{"formula": "zirconium", "sg": "P63/mmc, no. 194", "case": "N trapped at a vacancy, N adjacent to 5 Zr", "xc": "PBEsol on rescaled r2SCAN geometries", "remark": "not checked against measurements; a site further from the vacancy may bind it more", "binding energy of interstitial N to the vacancy (positive if they attract, without zero-point energy) [eV]": -0.55, "binding energy of interstitial N to the vacancy (positive if they attract, with zero-point energy from r2SCAN) [eV]": -0.54}
{"formula": "intermetallic Ru2Al3", "sg": "I4/mmm, no. 139", "case": "N trapped at a vacancy of Al, energetically most favorable Al site, N adjacent to 1 Al and 4 Ru", "xc": "r2SCAN+rVV10 on rescaled r2SCAN geometries", "remark": "not checked against measurements", "binding energy of interstitial N to the vacancy (positive if they attract, without zero-point energy) [eV]": 0.72, "binding energy of interstitial N to the vacancy (positive if they attract, with zero-point energy from r2SCAN) [eV]": 0.74}
{"formula": "ruthenium", "sg": "P63/mmc, no. 194", "case": "N trapped at a vacancy, N adjacent to 3 Ru", "xc": "PBEsol on rescaled r2SCAN geometries", "remark": "not checked against measurements", "binding energy of interstitial N to the vacancy (positive if they attract, without zero-point energy) [eV]": 1.27, "binding energy of interstitial N to the vacancy (positive if they attract, with zero-point energy from r2SCAN) [eV]": 1.28}
{"formula": "tungsten", "sg": "Im-3m, no. 229", "case": "N trapped at a vacancy, N adjacent to 5 W", "xc": "r2SCAN+rVV10 on rescaled r2SCAN geometries", "remark": "not checked against measurements", "binding energy of interstitial N to the vacancy (positive if they attract, without zero-point energy) [eV]": 2.69, "binding energy of interstitial N to the vacancy (positive if they attract, with zero-point energy from r2SCAN) [eV]": 2.70}
{"formula": "titanium trialuminide", "sg": "I4/mmm, no. 139", "case": "N trapped at a vacancy of Al, energetically most favorable Al site, N adjacent to 3 Al and 2 Ti", "xc": "r²SCAN", "remark": "not checked against measurements", "binding energy of interstitial N to the vacancy (positive if they attract, without zero-point energy) [eV]": 1.05, "binding energy of interstitial N to the vacancy (positive if they attract, with zero-point energy) [eV]": 1.05}
{"formula": "nickel monosilicide", "sg": "Pnma, no. 62", "case": "N trapped at a vacancy of Ni, nitrogen with 3 Si and 1 Ni in its coordination shell", "xc": "PBEsol on rescaled r2SCAN geometries", "remark": "not checked against measurements", "binding energy of interstitial N to the vacancy (positive if they attract, without zero-point energy) [eV]": 1.82, "binding energy of interstitial N to the vacancy (positive if they attract, with zero-point energy from r2SCAN) [eV]": 1.82}
{"formula": "rhodium", "sg": "Fm-3m, no. 225", "case": "N trapped at a vacancy, N adjacent to 5 Rh", "xc": "RPBE on rescaled r2SCAN geometries", "remark": "not checked against measurements", "binding energy of interstitial N to the vacancy (positive if they attract, without zero-point energy) [eV]": 0.83, "binding energy of interstitial N to the vacancy (positive if they attract, with zero-point energy from r2SCAN) [eV]": 0.82}
{"formula": "NiAl", "sg": "Pm-3m", "case": "N trapped at a vacancy of Ni, N next to 1 Ni and 4 Al", "xc": "r²SCAN", "remark": "not checked against measurements", "binding energy of interstitial N to the vacancy (positive if they attract, without zero-point energy) [eV]": 1.04, "binding energy of interstitial N to the vacancy (positive if they attract, with zero-point energy) [eV]": 1.04}
{"formula": "platinum dialuminide", "sg": "Fm-3m, no. 225", "case": "N trapped at a vacancy of Al, N–Al coordination number 4, V_Al rearranged to V_Pt + Pt_Al", "xc": "PBEsol on rescaled r2SCAN geometries", "remark": "not checked against measurements; a lower, broken-up form of the interstitial isn't counted", "binding energy of interstitial N to the vacancy (positive if they attract, without zero-point energy) [eV]": 1.12, "binding energy of interstitial N to the vacancy (positive if they attract, with zero-point energy from r2SCAN) [eV]": 1.12}
{"formula": "titanium monosilicide", "sg": "Pnma, no. 62", "case": "N trapped at a vacancy of Si, N adjacent to 5 Ti", "xc": "PBEsol on rescaled r2SCAN geometries", "remark": "not checked against measurements", "binding energy of interstitial N to the vacancy (positive if they attract, without zero-point energy) [eV]": 2.49, "binding energy of interstitial N to the vacancy (positive if they attract, with zero-point energy from r2SCAN) [eV]": 2.49}
{"formula": "palladium silicide", "sg": "P-62m, no. 189", "case": "N trapped at a vacancy of Si, the lowest of the inequivalent Si sites, N next to 1 Si and 3 Pd, host Si displaced off the lattice sites", "xc": "r²SCAN", "remark": "not checked against measurements; the whole cell distorts, so it may depend much on the cell's size", "binding energy of interstitial N to the vacancy (positive if they attract, without zero-point energy) [eV]": 0.62, "binding energy of interstitial N to the vacancy (positive if they attract, with zero-point energy) [eV]": 0.61}